Q: What does DFT (r2SCAN) give for SnRb$_2$O$_3$ (Cmc2$_1$, orthorhombic)?
A: The density-of-states mass of the electrons is 0.42 mₑ, the electron mass in the lightest direction is 0.35 mₑ, the electron mass in the heaviest direction is 0.49 mₑ, the electrons' distance to the next band at their edge is 2.99 eV, the density-of-states mass of the holes is 5.54 mₑ and the hole mass in the lightest direction is 2.72 mₑ.

Q: What does r²SCAN+rVV10 give for ReHgO$_4$ (P2$_1$/c, monoclinic)?
A: The density-of-states mass of the electrons is 4.71 mₑ, the electron mass in the lightest direction is 1.47 mₑ, the electrons' distance to the next band at their edge is 0.00 eV, the density-of-states mass of the holes is 5.97 mₑ, the hole mass in the lightest direction is 1.56 mₑ and the hole mass in the heaviest direction is 29.38 mₑ.

Q: What does DFT (r2SCAN) give for FeCa$_2$N$_2$ (C2/m, monoclinic)?
A: The density-of-states mass of the electrons is 2.69 mₑ, the electron mass in the lightest direction is 0.45 mₑ, the electron mass in the heaviest direction is 5.39 mₑ, the electrons' distance to the next band at their edge is 0.20 eV, the density-of-states mass of the holes is 3.06 mₑ and the hole mass in the lightest direction is 1.00 mₑ.

Task: estimate the r²SCAN+rVV10 result for TlTaS3 (Pnma).
Answer: density-of-states mass of the electrons 1.87 mₑ, electron mass in the lightest direction 0.33 mₑ, electron mass in the heaviest direction 3.52 mₑ, electrons' distance to the next band at their edge 0.14 eV, density-of-states mass of the holes 1.39 mₑ and hole mass in the lightest direction 0.98 mₑ

Q: What does r²SCAN+rVV10 give for VMnTe$_2$ (R-3m, rhombohedral)?
A: The density-of-states mass of the electrons is 0.26 mₑ, the electron mass in the lightest direction is 0.26 mₑ, the electron mass in the heaviest direction is 0.28 mₑ, the electrons' distance to the next band at their edge is 0.89 eV, the density-of-states mass of the holes is 0.95 mₑ and the hole mass in the lightest direction is 0.89 mₑ.

Q: What does r²SCAN+rVV10 give for HgPb$_2$O$_2$Cl$_2$ (C2/m, monoclinic)?
A: The density-of-states mass of the electrons is 0.61 mₑ, the electron mass in the lightest direction is 0.40 mₑ, the electron mass in the heaviest direction is 1.01 mₑ, the electrons' distance to the next band at their edge is 0.78 eV, the density-of-states mass of the holes is 1.02 mₑ and the hole mass in the lightest direction is 0.91 mₑ.

Q: What does r²SCAN+D4 give for beta-PtI$_2$ (P2$_1$/c, monoclinic)?
A: The density-of-states mass of the electrons is 2.83 mₑ, the electrons' least distance to the next band, among the states near their edge is 0.00 eV, the electron mass in the lightest direction is 0.52 mₑ, the electron mass in the heaviest direction is 2.53 mₑ, the electrons' distance to the next band at their edge is 0.04 eV and the density-of-states mass of the holes is 6.06 mₑ.

Q: What does r²SCAN+rVV10 give for ScCdAgI$_6$ (P1, triclinic)?
A: The density-of-states mass of the electrons is 3.81 mₑ, the electron mass in the lightest direction is 1.22 mₑ, the electron mass in the heaviest direction is 6.24 mₑ, the electrons' distance to the next band at their edge is 0.34 eV, the density-of-states mass of the holes is 2.49 mₑ and the hole mass in the lightest direction is 0.76 mₑ.

Task: estimate the r²SCAN+rVV10 result for Pd$_3$K$_2$Te$_4$ (Fmmm, orthorhombic).
Answer: density-of-states mass of the electrons 0.70 mₑ, electron mass in the lightest direction 0.31 mₑ, electron mass in the heaviest direction 0.80 mₑ, electrons' distance to the next band at their edge 1.25 eV, density-of-states mass of the holes 0.97 mₑ and hole mass in the lightest direction 0.46 mₑ

Q: What does r²SCAN+U+rVV10 give for VNa$_2$Br$_2$Cl$_2$ (Cmmm, orthorhombic)?
A: The density-of-states mass of the electrons is 9.42 mₑ, the electrons' least distance to the next band, among the states near their edge is 0.13 eV, the electron mass in the lightest direction is 1.36 mₑ, the electron mass in the heaviest direction is 47.59 mₑ, the electrons' distance to the next band at their edge is 0.35 eV and the density-of-states mass of the holes is 24.63 mₑ.

Task: estimate the r²SCAN+rVV10 result for InSb$_2$Se$_4$Br (C2/m, monoclinic).
Answer: density-of-states mass of the electrons 0.53 mₑ, electron mass in the lightest direction 0.17 mₑ, electron mass in the heaviest direction 0.71 mₑ, electrons' distance to the next band at their edge 0.42 eV, density-of-states mass of the holes 1.25 mₑ and hole mass in the lightest direction 0.56 mₑ

Q: What does DFT (r2SCAN) give for Nb$_3$Pb$_2$TlO$_{10}$ (C2/m, monoclinic)?
A: The density-of-states mass of the electrons is 1.97 mₑ, the electron mass in the lightest direction is 1.18 mₑ, the electron mass in the heaviest direction is 3.09 mₑ, the electrons' distance to the next band at their edge is 0.00 eV, the density-of-states mass of the holes is 11.44 mₑ and the hole mass in the lightest direction is 12.25 mₑ.